Crystal  System  Method  Remark  Excess stress per face along the cell's 7.11 Å edge (positive if tensile) [N/m]  Excess stress per face perpendicular to the cell's 7.11 Å edge (positive if tensile) [N/m]  Magnitude of the shear excess stress per face along the cell's 7.11 Å edge [N/m]
a free-standing (111) film of 6 cation layers cut from polar orthorhombic (Pca21) HfO2  polar axis c, bare  r2SCAN+rVV10  not checked against measurements; includes the effect of the field from its faces' net charge  2.92  3.00  0.11